formula, symmetry, case, functional, remark, result
ordered Rb0.25K0.75I, Cmmm, -, HSE06, -, atomic volume 47 A^3/atom
Cu6AlGe, P4/mmm, in the Cu6InGe lattice, GGA-PBEsol, -, calculated energy band gap 0.0 eV
monoclinic benzene (C6H6), -, -1.5% (001) biaxial strain, DD-PBE0, -, calculated min. direct gap 7.128 eV
Hf2SnSSe5, P3m1, -, LDA, doubtful: it includes the strain energy of another functional's geometry, ΔHf -1.0 eV atom⁻¹
La5Ga4, C2/m, -, GGA-PBEsol, -, mean density of states in a window of roughly ±0.2 eV centred on EF 0.872 states/eV per atom
TiMo3, Fm-3m, +3% (111) biaxial strain, r²SCAN, -, mean density of states in a window of roughly ±0.2 eV centred on EF 0.797 states/eV per atom; mean Fermi velocity ⟨vF⟩ 5.533 10⁵ m/s; ΔE vs. the undeformed cell 22.41 meV/atom; ⟨σ∥⟩ (tension positive) 8.288 GPa
CdGaSiN3, Cc, -, MACE-MPA-0 (machine-learned potential), -, lowest zone-center optical phonon frequency (negative if imaginary) 106.3 cm-1
Ta2Mo4C3, C2/m, -1.6% (001) biaxial strain, r²SCAN, -, unit-cell edge length a 10.70 angstrom; b lattice parameter 3.021 angstrom; unit-cell parameter c 7.224 angstrom; calculated density 11.36 g/cm^3; average nearest-neighbor distance ⟨dNN⟩ 2.119 angstrom; min. C–1NN distance 2.103 angstrom